| compound | symmetry | case | theory | remark | result |
|---|---|---|---|---|---|
| Li4SrS2Br2 | No. 123 | - | PW91 | - | directional harmonic mean hole mass ⟨1/mh*⟩⁻¹ 0.964 mₑ |
| Cu2InGaO4 | P-3m1 | -1% uniaxial strain along [0001] | PBE | doubtful | directional harmonic mean hole mass ⟨1/mh*⟩⁻¹ 3.438 mₑ |
| ordered Ti0.5Zr0.5S2 | No. 156 | - | PBE+D3(BJ) | doubtful: the gap is so narrow that the bands may be inverted | directional harmonic mean hole mass ⟨1/mh*⟩⁻¹ 0.565 mₑ |
| Zn4TeSe3 | P-43m | - | r2SCAN+D3(BJ) | - | directional harmonic mean hole mass ⟨1/mh*⟩⁻¹ 0.263 mₑ; Hill shear modulus 29.47 GPa; Young's modulus (Voigt–Reuss–Hill average) 76.58 GPa; C11 88.03 GPa; C12 51.34 GPa |
| GeSi3C3Sn | No. 5 | ε_biax = +4.5% in the (001) plane | PBEsol | doubtful: the gap is so narrow that the bands may be inverted | directional harmonic mean hole mass ⟨1/mh*⟩⁻¹ 0.493 mₑ |
| ordered PbHf0.5Zr0.5O3 | No. 87 | - | PBEsol | - | directional harmonic mean hole mass ⟨1/mh*⟩⁻¹ 0.737 mₑ |
| LaYSc2O6 | No. 6 | - | WC | doubtful | directional harmonic mean hole mass ⟨1/mh*⟩⁻¹ 2.263 mₑ |
| ordered Cd0.5Zn0.5Se | No. 156 | - | PBE | - | directional harmonic mean hole mass ⟨1/mh*⟩⁻¹ 0.203 mₑ |